Computed values

PBE run on TaSbO5 (Pm), substitutional zirconium impurity at the antimony site (Zr_Sb), on 1 of 4 sublattice sites finished: lattice constant a = 3.918 Å, lattice constant b = 3.900 Å, lattice constant c = 6.894 Å, mean distance from the doped site to its 6 nearest neighbours = 2.092 Å, change in volume per atom = 2.058 %
r2SCAN+D3(BJ) run on SnMgO2 (Cm) finished: lattice constant a = 11.65 Å, lattice constant b = 7.947 Å, lattice constant c = 5.899 Å
PBEsol run on SnZnSc2O6 (R3), substitutional vanadium impurity at the tin site, on 1 of 4 sublattice sites finished: lattice constant a = 5.276 Å, lattice constant c = 14.19 Å, mean distance from the doped site to its 6 nearest neighbours = 1.955 Å, change in volume per atom = -1.478 %
LDA run on NiCdO2 (P3m1) finished: lattice constant a = 3.254 Å, lattice constant c = 5.522 Å, density = 6.659 g/cm³, mean distance to the nearest neighbour = 1.950 Å, shortest distance between two atoms = 1.866 Å
PBE run on Ga5InP5As (P3m1) finished: lattice constant a = 3.974 Å, lattice constant c = 19.51 Å
PBEsol run on ordered TiGe0.5Si1.5 (C222), substitutional gallium impurity at the silicon site (Ga_Si) (next to 3 Ge, 6 Si and 5 Ti), on 1 of 12 sublattice sites finished: lattice constant a = 8.297 Å, lattice constant b = 8.586 Å, lattice constant c = 4.835 Å, mean distance from the doped site to its 14 nearest neighbours = 2.851 Å, change in volume per atom = 1.007 %
r2SCAN run on In5AlTe6, sheet finished: lattice constant a = 4.291 Å, lattice constant b = 11.36 Å, mean distance to the nearest neighbour = 2.766 Å, height between the outermost atoms = 5.619 Å, mean distance from Al to its 4 nearest neighbours = 2.686 Å
PBEsol run on In5As2Sb3 (R3m), Mg substituting for In (site 2 of 5), 20% Mg finished: lattice constant a = 4.453 Å, lattice constant c = 55.20 Å, mean distance from the doped site to its 4 nearest neighbours = 2.686 Å, change in volume per atom = -1.471 %
PBE run on Zn4GeSiO8 (I-4) finished: lattice constant a = 7.169 Å, lattice constant c = 6.626 Å
PBEsol run on MgO (F-43m) finished: lattice constant a = 4.575 Å, density = 2.796 g/cm³, mean distance to the nearest neighbour = 1.981 Å, mean distance from Mg to its 4 nearest neighbours = 1.981 Å; vs experiment: MgO (periclase, Fm-3m): density 3.56 g/cm³ (synthetic)
PBEsol run on ordered LiBr0.5I0.5 (P3m1) finished: lattice constant a = 4.343 Å, lattice constant c = 6.961 Å
rev-vdW-DF2 run on boron nitride (BN) (P-6m2) finished: lattice constant a = 2.511 Å, lattice constant c = 6.474 Å; vs experiment: a = 2.504, c = 6.674 Å (α-BN, graphite type)